1T'-TaTe<sub>2</sub>, v<sub>Te</sub><sup>×</sup> center (site 1 of 3), 27 atoms/cell by PBE+D3(BJ) => DOS within ~0.4 eV of E<sub>F</sub> 0.431 states/eV per atom
Nb2WCN2 (Amm2) by AM05 => DOS within ~0.4 eV of E<sub>F</sub> 0.176 states/eV per atom
WSiC<sub>2</sub> (R3m), P<sub>C</sub> center (3-fold site), 12.5% P doping by LDA => DOS within ~0.4 eV of E<sub>F</sub> 0.454 states/eV per atom
LiTa2S4, sheet by GGA-PBEsol => DOS within ~0.4 eV of E<sub>F</sub> 0.357 states/eV per atom
SnSi3C2Ge2 (R3m), P substituting for C (next to 4 Si), 12.5% P by GGA-PBEsol => DOS within ~0.4 eV of E<sub>F</sub> 0.129 states/eV per atom
VNbO<sub>4</sub> (P2<sub>1</sub>/c) by GGA-PBEsol => DOS within ~0.4 eV of E<sub>F</sub> 0.442 states/eV per atom, degree of spin polarisation around E<sub>F</sub> 70.44 %, largest local spin magnetic moment μ<sub>spin</sub> 1.297 Bohr magnetons
In3NAs2 (P3m1) by GGA-PBE => DOS within ~0.4 eV of E<sub>F</sub> 0.126 states/eV per atom
WTaTe4 (P-6m2), Sb substituting for W, 1 in 4 by rev-vdW-DF2 (remark: doubtful) => DOS within ~0.4 eV of E<sub>F</sub> 0.625 states/eV per atom
Ta3NbS8 (C2/m), P substituting for S (site 3 of 4), 6.25% P by r2SCAN+rVV10 => DOS within ~0.4 eV of E<sub>F</sub> 0.421 states/eV per atom
ordered W<sub>0.75</sub>Mo<sub>0.25</sub>STe (Pm), P<sub>S</sub> center (site 2 of 4), 1-in-8 replacement by r2SCAN+D3(BJ) => DOS within ~0.4 eV of E<sub>F</sub> 0.235 states/eV per atom
Hf<sub>4</sub>N<sub>3</sub> (R3m), B<sub>N</sub> center (site 1 of 3), 8.33% B doping by GGA-PBE (remark: doubtful: the average over energy may be far from the value at the Fermi level itself, and can even change the other way) => DOS within ~0.4 eV of E<sub>F</sub> 0.446 states/eV per atom
TaMoSe<sub>4</sub> (Cm) by r2SCAN+rVV10 => DOS within ~0.4 eV of E<sub>F</sub> 0.502 states/eV per atom
Ti<sub>3</sub>Nb<sub>3</sub>Al<sub>2</sub>C<sub>4</sub> (P3m1), N<sub>C</sub> center (site 2 of 4), 25% N doping by LDA => DOS within ~0.4 eV of E<sub>F</sub> 0.305 states/eV per atom
ordered Hf<sub>0.5</sub>Zr<sub>0.5</sub>N (P4/nmm), Cl<sub>N</sub> center (next to 5 Hf and 1 Zr), 1-in-16 replacement by GGA-PBEsol => DOS within ~0.4 eV of E<sub>F</sub> 0.340 states/eV per atom
TaRe (Cmmm), Hf substituting for Ta, 1 in 16 by GGA-PBE => DOS within ~0.4 eV of E<sub>F</sub> 0.498 states/eV per atom
NbWS<sub>2</sub>Se<sub>2</sub> (P3m1), Sb<sub>Nb</sub> center, 1-in-4 replacement by LDA => DOS within ~0.4 eV of E<sub>F</sub> 0.272 states/eV per atom
TiTaAl6 (P4/mmm), Sn substituting for Al (next to 8 Al, 2 Ta and 2 Ti), 1 in 24 by r²SCAN => DOS within ~0.4 eV of E<sub>F</sub> 0.261 states/eV per atom
Pd<sub>3</sub>Pt<sub>3</sub>Ga<sub>2</sub> (Fmmm) by revTPSS (remark: doubtful) => DOS within ~0.4 eV of E<sub>F</sub> 0.717 states/eV per atom
NbTi<sub>3</sub>C<sub>4</sub> (Pmmm), N<sub>C</sub> center (site 3 of 3), 1-in-16 replacement by r²SCAN => DOS within ~0.4 eV of E<sub>F</sub> 0.256 states/eV per atom
CdAg (P4/mmm) by r²SCAN => DOS within ~0.4 eV of E<sub>F</sub> 0.249 states/eV per atom
NbMo<sub>3</sub>S<sub>8</sub> (Pmm2), P<sub>S</sub> center (site 3 of 4), 12.5% P doping by LDA (remark: doubtful) => DOS within ~0.4 eV of E<sub>F</sub> 0.366 states/eV per atom
TaMoS<sub>3</sub>Se (P3m1) by vdW-DF-cx => DOS within ~0.4 eV of E<sub>F</sub> 0.355 states/eV per atom
Hf2CN (C2/m) by r²SCAN => DOS within ~0.4 eV of E<sub>F</sub> 0.278 states/eV per atom
PtNi<sub>7</sub> (C2/m), Pd<sub>Ni</sub> center (site 4 of 4), 14.3% Pd doping by GGA-PBE => DOS within ~0.4 eV of E<sub>F</sub> 1.491 states/eV per atom, degree of spin polarisation around E<sub>F</sub> -65.83 %, M<sub>tot</sub> per cell 4.841 Bohr magnetons, largest local spin magnetic moment μ<sub>spin</sub> 0.771 Bohr magnetons
ordered CuHf<sub>1.5</sub>Zr<sub>0.5</sub> (Cm) by GGA-PBEsol => DOS within ~0.4 eV of E<sub>F</sub> 0.947 states/eV per atom, mixing energy relative to CuZr<sub>2</sub> and CuHf<sub>2</sub> in the C2/m structure 4.175 meV/atom
V<sub>4</sub>Co<sub>3</sub>Ni<sub>5</sub>Sn<sub>4</sub> (P-43m) by GGA-PBE => DOS within ~0.4 eV of E<sub>F</sub> 1.409 states/eV per atom, degree of spin polarisation around E<sub>F</sub> 2.46 %, largest local spin magnetic moment μ<sub>spin</sub> 0.064 Bohr magnetons
ScVS2Se2 (P3m1), As substituting for S (next to 3 V), 1 in 8 by PBE+D3(BJ) => DOS within ~0.4 eV of E<sub>F</sub> 0.520 states/eV per atom
Ti<sub>8</sub>C<sub>5</sub> (R-3m), O<sub>C</sub> center (site 2 of 3), 1-in-20 replacement by GGA-PBEsol => DOS within ~0.4 eV of E<sub>F</sub> 0.475 states/eV per atom
AuCu3-type YSn<sub>3</sub> by GGA-PBE => DOS within ~0.4 eV of E<sub>F</sub> 0.495 states/eV per atom
TiPt<sub>3</sub>Si<sub>4</sub> (Pm) by GGA-PBEsol => DOS within ~0.4 eV of E<sub>F</sub> 0.496 states/eV per atom
NaAlGe (P4/nmm) by GGA-PBEsol => DOS within ~0.4 eV of E<sub>F</sub> 0.160 states/eV per atom
Mg<sub>5</sub>Al<sub>3</sub> (Amm2), Cd<sub>Al</sub> center (site 2 of 3), 1-in-24 replacement by r²SCAN => DOS within ~0.4 eV of E<sub>F</sub> 0.403 states/eV per atom